Simulation summary

Mg4CdS5 (P63/mmc) by r2SCAN+rVV10 → V/N 18.1 Å³ per atom
AlLaN$_{2}$ (P4/nmm) by r2SCAN meta-GGA → V/N 13.2 Å³ per atom
Zn$_{2}$Mg$_{4}$As$_{2}$Te$_{3}$ (R$\bar{3}$m) by r2SCAN+rVV10 → V/N 22.6 Å³ per atom
Sn$_{3}$Th$_{3}$Sr$_{2}$C (P6$_{3}$/mcm) by r2SCAN meta-GGA → V/N 29.1 Å³ per atom
ZnI$_{2}$ (I4$_{1}$/acd) by r2SCAN+rVV10 → V/N 36.4 Å³ per atom
Cu$_{5}$TlO$_{3}$ (P$\bar{3}$m1) by r2SCAN+U+rVV10 → V/N 15.2 Å³ per atom
Th$_{2}$CN (R$\bar{3}$m) by r2SCAN+rVV10 → V/N 18.3 Å³ per atom
MgSe (Pnma), no spin by r2SCAN+rVV10 → V/N 22.0 Å³ per atom